Calculated properties

| formula | space group | case | functional | remark | result |
|---|---|---|---|---|---|
| aluminium nitride (AlN) | - | defect pair of an Al vacancy and Sc on the Al site (V_Al–Sc_Al), total magnetic moment 2 μB for q = +1 and 3 μB for q = 0, metastable configuration at q = 0 | HISS | the spin is unsure; may be a broken-symmetry spin state; the pair isn't bound at some charges; the carrier changes its orbital on the way; such barriers missed their lab check, and real ones can be far lower | classical thermal barrier for hole capture from the 1D configuration-coordinate model, starting charge state 0 0.21 eV; Marcus barrier height for hole trapping at the defect with charge 0 0.29 eV |
| beta-Si3N4 | P63/m | C on Si's site next to a vacancy of N, on the N site with 3 Si neighbours at a mean 1.74 Å, net spin 1 μB at charge -2 and 0 μB at charge -3, in a metastable form at charge -3 | HISS | the same atoms are lower as another defect; such barriers missed their lab check, and real ones can be far lower | ΔEb for electron capture, q = -2 (classical, from potential energy curves along the configuration coordinate) 0.08 eV; Marcus barrier height for electron trapping at the defect with charge -2 0.08 eV |
| elemental silicon (Si) | - | defect pair of Pt at a substitutional site and Ge at a substitutional site (Pt_Si–Ge_Si), overall spin moment 1 μB when the defect charge is +1, 0 μB when it is 0 | DD-r2SCAN | the spin is unsure; the pair isn't bound at some charges; the carrier changes its orbital on the way; from an extrapolated curve; such barriers missed their lab check, and real ones can be far lower | classical thermal barrier for hole capture from the 1D configuration-coordinate model, starting charge state 0 0.14 eV |
| sapphire (aluminum(III) oxide) | - | Hg on the Al site (Hg_Al), overall spin moment 2 μB when the defect charge is +1, 1 μB when it is 0 | r2SCAN | the carrier changes its orbital on the way; from an extrapolated curve; such barriers missed their lab check, and real ones can be far lower | classical thermal barrier for hole capture from the 1D configuration-coordinate model, starting charge state 0 0.01 eV |
| wurtzite GaN | P63mc | Be on Ga's site next to F on N's site, net spin 1 μB at charge 0 and 0 μB at charge -1 | HSE06 | one charge is never the lowest (negative U); such barriers missed their lab check, and real ones can be far lower | ΔEb for electron capture, q = 0 (classical, from potential energy curves along the configuration coordinate) 0.07 eV; Marcus barrier height for electron trapping at the defect with charge 0 0.07 eV; classical thermal barrier for hole capture from the 1D configuration-coordinate model, starting charge state -1 0.80 eV; Marcus barrier height for hole trapping at the defect with charge -1 0.63 eV |
| rutile tin(IV) oxide | #136 | vanadium on the Sn site, overall spin moment 0 μB when the defect charge is +1, 1 μB when it is 0 | HSE06 | such barriers missed their lab check, and real ones can be far lower | ΔEb for electron capture, q = +1 (classical, from potential energy curves along the configuration coordinate) 0.07 eV; Marcus barrier height for electron trapping at the defect with charge +1 0.14 eV; classical thermal barrier for hole capture from the 1D configuration-coordinate model, starting charge state 0 0.03 eV; Marcus barrier height for hole trapping at the defect with charge 0 0.00 eV |
| monoclinic HfO2 | P21/c | vacancy of O next to a vacancy of O, on the O site with 3 Hf neighbours at a mean 2.08 Å and the O site with 3 Hf neighbours at a mean 2.08 Å, net spin 1 μB at charge +3 and 0 μB at charge +2 | r2SCAN | the pair isn't bound at some charges; from an extrapolated curve; such barriers missed their lab check, and real ones can be far lower | ΔEb for electron capture, q = +3 (classical, from potential energy curves along the configuration coordinate) 0.35 eV |
| zinc monoxide (ZnO) | - | Te on the O site (Te_O), overall spin moment 1 μB when the defect charge is +1, 0 μB when it is 0 | HISS | from an extrapolated curve; such barriers missed their lab check, and real ones can be far lower | classical thermal barrier for hole capture from the 1D configuration-coordinate model, starting charge state 0 0.16 eV |
| beta-Ga2O3 | C2/m | C on O's site next to interstitial H, on the O site with 3 Ga neighbours at a mean 1.91 Å, net spin 0 μB at charge +1 and 1 μB at charge 0, in a metastable form at charge +1 | HISS | a lower electronic state was found; one charge is never the lowest (negative U); one vibration describes it poorly; the host also self-traps holes; such barriers missed their lab check, and real ones can be far lower | classical thermal barrier for hole capture from the 1D configuration-coordinate model, starting charge state 0 0.20 eV |
| cubic yttrium oxide | - | Mn substituting for Y, Y sublattice position coordinated by 6 O atoms, mean separation 2.28 Å, total spin magnetization 3 μB (charge state +1), 4 μB (charge state 0) | HSE06 | the host also self-traps holes; such barriers missed their lab check, and real ones can be far lower | classical thermal barrier for hole capture from the 1D configuration-coordinate model, starting charge state 0 0.05 eV; Marcus barrier height for hole trapping at the defect with charge 0 0.02 eV |
| m-zirconium(IV) oxide | - | C on the O site (C_O), O site with 3 Zr ligands, mean bond length 2.09 Å, net spin moment 1 μB when the charge is +5 and 0 μB when it is +4, metastable geometry at charge +5 | DD-r2SCAN | it has rearranged away from the named sites; one charge is never the lowest (negative U); one vibration describes it poorly; the host also self-traps holes; such barriers missed their lab check, and real ones can be far lower | classical thermal barrier for hole capture from the 1D configuration-coordinate model, starting charge state +4 0.05 eV; Marcus barrier height for hole trapping at the defect with charge +4 0.01 eV |
| HfZrO4 | Pc | C on O's site, on the O site with 2 Hf + 2 Zr neighbours at a mean 2.19 Å, net spin 1 μB at charge +5 and 0 μB at charge +4 | HISS | it has rearranged away from the named sites; one charge is never the lowest (negative U); an unsure charge correction; a lower structure may be missing; the host also self-traps holes; such barriers missed their lab check, and real ones can be far lower | classical thermal barrier for hole capture from the 1D configuration-coordinate model, starting charge state +4 0.07 eV; Marcus barrier height for hole trapping at the defect with charge +4 0.06 eV |
| rutile (titanium(IV) oxide) | - | Fe on the Ti site (Fe_Ti), overall spin moment 4 μB when the defect charge is +2, 3 μB when it is +1 | HSE06 | one charge is never the lowest (negative U); the spin is unsure; depends on the cell's size; the host also self-traps holes; from an extrapolated curve; such barriers missed their lab check, and real ones can be far lower | classical thermal barrier for hole capture from the 1D configuration-coordinate model, starting charge state +1 0.06 eV; Marcus barrier height for hole trapping at the defect with charge +1 0.06 eV |
| 3C-SiC | F-43m | Sc on Si's site, net spin 0 μB at charge +1 and 1 μB at charge 0 | HISS | the spin is unsure; may be a broken-symmetry spin state; such barriers missed their lab check, and real ones can be far lower | classical thermal barrier for hole capture from the 1D configuration-coordinate model, starting charge state 0 0.03 eV; Marcus barrier height for hole trapping at the defect with charge 0 0.03 eV |
| indium gallium zinc oxide (InGaZnO4) | #10 | defect pair of a Ga vacancy and Al on the Ga site (V_Ga–Al_Ga), ordered cations, spin moment of 1 μB in the 0 charge state and 0 μB in the -1 charge state | r2SCAN | the spin is unsure; one charge is never the lowest (negative U); the carrier changes its orbital on the way; from an extrapolated curve; such barriers missed their lab check, and real ones can be far lower | classical thermal barrier for hole capture from the 1D configuration-coordinate model, starting charge state -1 0.00 eV |
| rhombohedral LaAlO3 | R-3c | vacancy of La, net spin 5 μB at charge +2 and 4 μB at charge +1 | HISS | a real capture probably passes through an excited state; the carrier changes its orbital on the way; such barriers missed their lab check, and real ones can be far lower | classical thermal barrier for hole capture from the 1D configuration-coordinate model, starting charge state +1 0.09 eV |
| hexagonal La2O3 | P-3m1 | Sn on La's site, net spin 0 μB at charge -1 and 1 μB at charge -2, in a metastable form at charge -1 | HSE06 | one charge is never the lowest (negative U); one vibration describes it poorly; from an extrapolated curve; such barriers missed their lab check, and real ones can be far lower | ΔEb for electron capture, q = -1 (classical, from potential energy curves along the configuration coordinate) 0.33 eV; Marcus barrier height for electron trapping at the defect with charge -1 0.25 eV |
| aluminium arsenide (AlAs) | - | Al vacancy (V_Al), overall spin moment 2 μB when the defect charge is -1, 1 μB when it is -2 | HSE06 | the spin is unsure; the carrier changes its orbital on the way; from an extrapolated curve; such barriers missed their lab check, and real ones can be far lower | classical thermal barrier for hole capture from the 1D configuration-coordinate model, starting charge state -2 0.87 eV |
| zinc-blende GeSi | - | defect pair of an interstitial O atom and an interstitial H atom (O_i–H_i), ordered alloy, total magnetic moment 0 μB for q = +1 and 1 μB for q = 0, metastable configuration for q = 0 | HSE06 | one charge is never the lowest (negative U); one charge would lose its carrier to a band; depends on the cell's size; such barriers missed their lab check, and real ones can be far lower | ΔEb for electron capture, q = +1 (classical, from potential energy curves along the configuration coordinate) 0.01 eV; Marcus barrier height for electron trapping at the defect with charge +1 0.01 eV |
| germanium (Ge) | - | defect pair of a vacancy and S at a substitutional site (V_Ge–S_Ge), overall spin moment 1 μB when the defect charge is -1, 0 μB when it is -2 | HISS | from an extrapolated curve; such barriers missed their lab check, and real ones can be far lower | classical thermal barrier for hole capture from the 1D configuration-coordinate model, starting charge state -2 1.44 eV |
| quartz (silicon(IV) oxide) | #154 | defect pair of a native O interstitial and Zr on the Si site (O_i–Zr_Si), total magnetic moment 1 μB for q = -1 and 0 μB for q = -2, metastable configuration at q = -1 | DD-r2SCAN | such barriers missed their lab check, and real ones can be far lower | ΔEb for electron capture, q = -1 (classical, from potential energy curves along the configuration coordinate) 0.73 eV; Marcus barrier height for electron trapping at the defect with charge -1 0.72 eV; Marcus barrier height for hole trapping at the defect with charge -2 1.75 eV |
| bixbyite In2O3 | Ia-3 | Mg on In's site next to a vacancy of In, on the In site with 6 O neighbours at a mean 2.18 Å and the In site with 6 O neighbours at a mean 2.19 Å, net spin 0 μB at charge -2 and 1 μB at charge -3, in a metastable form at charge -2 | r2SCAN | one charge is never the lowest (negative U); a lower electronic state was found; the pair isn't bound at some charges; one vibration describes it poorly; the host also self-traps holes; such barriers missed their lab check, and real ones can be far lower | classical thermal barrier for hole capture from the 1D configuration-coordinate model, starting charge state -3 0.03 eV |